DFT results

formula & space group & system & theory & calculated band gap [eV] & experiment \\
\hline
digallium trisulfide & R$\bar{3}$c & - & DFT (PBE) & 0.26 & Ga2S3 (α, monoclinic, Cc): optical gap = 3.44 eV \\
aluminium arsenide & Pa$\bar{3}$ & - & hybrid DFT (HSE06) & 1.02 & AlAs (F-43m): band gap = 2.2 eV (0 K) \\
yttrium(III) nitride & P6$_{3}$/mmc & relaxed from the NiAs structure type & B3LYP & 1.76 & YN (Fm-3m): band gap = 1.5 eV \\
paraelectric lithium metaniobate & - & biaxially strained by +1.5% in the (0001) plane & HSE06@PBE & 4.54 & unstrained LiNbO3 (R3c): band gap = 4.0 eV (approximate) \\
Na$_{2}$Hf$_{2}$O$_{5}$ & P4/mmm & - & PBE0@PBE & 4.24 & - \\
SrPbTi$_{2}$O$_{6}$ & I4mm & -1.5% axial strain in the [001] direction & HSE03 & 2.97 & Pb0.5Sr0.5TiO3 (alloy): optical gap = 3.55 eV (film) \\
Zr$_{3}$Si$_{3}$N$_{8}$ & P$\bar{6}$ & biaxially strained by +0.8% in the (0001) plane & revPBE & 2.19 & - \\
Li2TaNbO6 & R3 & +1.5% biaxial strain in the (11-20) plane & DFT (PBE) & 3.42 & - \\
NaLiSbNbS$_{6}$ & R3 & +4.5% axial strain in the [0001] direction & HSE06@PBE & 1.33 & - \\
Al$_{4}$PAs$_{2}$Sb & Cm & - & DFT (PBEsol) & 0.85 & - \\
WMoS3Te & P3m1 & +2.25% shear strain between [1-100] and [0001] & GLLB-SC & 0.81 & - \\
tungstia & Pm$\bar{3}$m & lattice parameters set to ReO$_{3}$ values & DFT (PBE) & 0.68 & unstrained WO3 (phase not stated): band gap = 2.7 eV (indirect, approximate) \\
Al$_{6}$PAs$_{3}$Sb$_{2}$ & Pmm2 & -2.4% axial strain in the [010] direction & HSE06@PBE & 1.25 & - \\
MoSbBr & P-6m2 & - & DFT (LDA) & 0.00 & - \\
Hf2TiIrSi4 & Pm & -2.25% uniaxial strain along [010], other dimensions held & DFT (PBEsol) & 0.00 & - \\
Hf$_{2}$Ag & I4/mmm & biaxially strained by -1.5% in the (001) plane & AM05 & 0.00 & - \\